Computed values

[DFT-PBEsol] Sn2Si9C in No. 156, neutral Si vacancy (VSi) (site 1 of 9), 36-atom supercell (remark: doubtful: a label or description may not fit the structure that was computed): density of states N(E) averaged over approximately E_F ± 0.4 eV = 0.159 states/eV per atom
[DFT-PBEsol] Ta3Mo5 in No. 123, W incorporated on the Mo sublattice (WMo) (next to 2 Mo and 6 Ta), sublattice concentration 1/20: density of states N(E) averaged over approximately E_F ± 0.4 eV = 0.568 states/eV per atom
[DFT-HSE06] Nb4O5 in No. 137: density of states N(E) averaged over approximately E_F ± 0.4 eV = 0.173 states/eV per atom
[DFT-HSE06] Ti2HfNb2C5 in R3m, Ta substituting for Nb (site 2 of 2), 1 in 8: density of states N(E) averaged over approximately E_F ± 0.4 eV = 0.198 states/eV per atom
[DFT-HSE06] ordered Hf0.5Zr0.5W2 in No. 216: density of states N(E) averaged over approximately E_F ± 0.4 eV = 0.312 states/eV per atom, modulus of rigidity (Hill average) = 106.3 GPa, E_VRH = 276.9 GPa, stiffness matrix element C11 = 354.6 GPa, stiffness matrix element C12 = 173.2 GPa, stiffness matrix element C44 = 118.2 GPa
[r2SCAN+rVV10] Co2AuAgSn4 in P2/m, neutral Co-on-Sn antisite (next to 2 Ag, 1 Au, 3 Co and 3 Sn), 32-atom cell (remark: doubtful: the cells may be in different spin or electronic states, so their differences needn't come from the stated change): density of states N(E) averaged over approximately E_F ± 0.4 eV = 0.580 states/eV per atom, degree of spin polarisation around E_F = -7.16 %, total spin moment m_s of the cell = 4.096 Bohr magnetons
[DFT-HSE06] Sn5BiSe6 in No. 12, Al incorporated on the Sn sublattice (AlSn) (site 3 of 3), sublattice concentration 1/20 (remark: doubtful: the cells may differ in a second way, such as a distortion that only some of them made, so their differences needn't come from the stated change): density of states N(E) averaged over approximately E_F ± 0.4 eV = 0.189 states/eV per atom
[r2SCAN+SOC] LaPd2GeSb in No. 67, Pb incorporated on the Ge sublattice (PbGe), sublattice concentration 1/6: density of states N(E) averaged over approximately E_F ± 0.4 eV = 0.423 states/eV per atom